Calculated properties

| Crystal | Space group | Case | Functional | Remark | Result |
|---|---|---|---|---|---|
| AlNa2I3 | Immm | - | r²SCAN | - | calculated minimum direct band gap 2.075 eV |
| ZnMgTe2 | I-42d | ε_biax = -1% in the (110) plane | r²SCAN | - | lowest zone-centre optic mode frequency (negative when imaginary) 56.30 cm^-1 |
| CuNiAgHf | Pmmm | at the lattice parameters of HfRhNiCu | LDA | - | net magnetization 0.0 μB/atom |
| AlInPt6 | P4/mmm | - | HSE | without LO-TO splitting | highest-frequency Γ mode without LO–TO splitting 245 cm^-1 |